Compound  Case  Method  Remark  Result
bare (0001) face of ruthenium  MoCl5 adsorbed on a full inhibitor layer of acetic acid (bound by AcOH → C2H3O2* + ½ H2; 7.6 per nm²), less one molecule per cell,, simulation cell cross-section 1.57 nm²  r²SCAN+rVV10  not checked against measurements; the adsorbed precursor is ionized, so this holds only at about one per cell  molecular adsorption energy (negative if bound) -1.88 eV
initially bare Si(100), with buckled dimers (p(2×2)), then modified (added HBr: 0.8 per nm²)  recoil ejection of Br from the surface, kick along the outward normal to the Br atom, which has 1 Br-Si bond to the surface and is outermost, 1.18 nm² cell at 0 K, one trajectory after a recoil of 4.988 eV  r²SCAN molecular dynamics  -  kinetic energy of the Br along the normal (at 16.19 fs) 4.16 eV; kinetic energy of the Br along the normal (at 33.79 fs) 3.03 eV; kinetic energy of the Br along the normal (at 53.59 fs) 2.07 eV; kinetic energy of the Br along the normal (at 77.79 fs) 1.33 eV; kinetic energy of the Br along the normal (at 106.39 fs) 0.95 eV; kinetic energy of the Br along the normal (at 141.59 fs) 0.75 eV
cubic boron nitride  Ti_{i} defect  r²SCAN with HSE06 band edges  a lower state may be missing; not converged with the cell's size; less sure for a partly filled d or f shell; a charge may not be stable; the host's gap may be too narrow  transition level above valence band (+1/0) 3.23 eV; transition level below conduction band (+1/0) 2.56 eV
surface reaction Ni(TMEDA)Cl2(ads) + Al(CH3)3(ads) → Ni(TMEDA)Cl(ads) + Al(CH3)3Cl(ads) on NiAl(110) with Al/Ni termination  tmeda: tetramethylethylenediamine  harmonic transition-state theory on r²SCAN+rVV10//rev-vdW-DF2  the same calculation in rev-vdW-DF2 missed its lab check on barriers; close to its periodic image, so may depend on the cell's size; the path may rise further; only an estimate, as no saddle converged; further bonds break past the saddle  log10 of the forward rate constant in s⁻¹ (200 °C, per site at unit coverages) 8.8; log10 of the forward rate constant in s⁻¹ (300 °C, per site at unit coverages) 9.3; log10 of the forward rate constant in s⁻¹ (400 °C, per site at unit coverages) 9.7; log10 of the backward rate constant in s⁻¹ (300 °C, per site at unit coverages) 7.1
a-InGaZnO (In:Ga:Zn = 1:3:2)  metal atom (of those within 4 Å) whose 1s level changes most at an O vacancy (charge +2)  HSE06 ΔSCF on r²SCAN geometries  not checked against measurements; a learned potential made the glass; some sites include a lasting rearrangement of the glass  scatter (1σ) of the core-level Ga 2p binding-energy shift (over 7 sites where that is Ga) 0.16 eV
SnF3⁻ + Cl dissociation channel of electron attachment to an isolated SnF3Cl molecule  -  r²SCAN-D4//ωB97X-D3(BJ)  not checked against measurements  thermochemical threshold energy at 0 K -0.49 eV
CHNH* → CH* + NH* on Ir(111)  -  r²SCAN+rVV10//rev-vdW-DF2  not checked against measurements  reaction energy (each species adsorbed separately) -0.72 eV
loss of one N atom from adsorbed CH3C(CH2)(CH3)N to the surface, forming CH3C(CH2)CH3* and N*, on Si-terminated WSi2(112) in the tetragonal phase  -  r²SCAN+rVV10//rev-vdW-DF2  not checked against measurements  reaction energy (each species adsorbed separately) 0.12 eV
Rh(111) with adsorbed PH3 and no other surface species or termination layer  intact molecule, surface coverage 1.01 nm^-2  r²SCAN+rVV10  at best metastable, as a reacted form is lower in r2SCAN+rVV10  shortest bond from adsorbate P to surface Rh 2.19 Å; largest change in P-H bond length on adsorption -0.006 Å
a 4-atom Al cluster on W(110)  lowest flat-lying form  r²SCAN+rVV10  -  shortest Al-Al distance within the cluster 2.70 Å; shortest distance to a surface W atom 2.62 Å; net Bader charge on the cluster 2.60 e; net Hirshfeld spin moment on the cluster 0.0 μB; adhesion energy against the free cluster frozen in this shape (positive if bound) 12.16 eV
tetragonal (P42/nmc) ZrO2:In with In at a cation-site fraction of 6.25% and compensating V_O at an O-site fraction of 1.56%  lattice-matched to the polar phase's (001) plane under 0% biaxial strain, own minimum-energy orientation, cation disorder from a single Zr30In2O63 SQS  LDA  the same calculation in r2SCAN+rVV10 missed its lab check  mean static permittivity (at fixed strain) 44.7; static permittivity normal to the film (at fixed strain, with its fourfold axis in the film's plane) 57.7; lowest principal static permittivity (at fixed strain) 20.4; middle principal static permittivity (at fixed strain) 54.3; highest principal static permittivity (at fixed strain) 59.4
intermediate structure of parallel bilayer WS2 halfway between the AbA BcB and AbA CaC configurations  stacking listed bottom to top, anions in uppercase, symmetric dual-gate doping, electronic temperature 300 K, fixed atomic positions  r²SCAN+rVV10  not checked against measurements  electronic free energy relative to AbA BcB stacking with 3×10¹³ electrons per cm² 13.67 meV per unit cell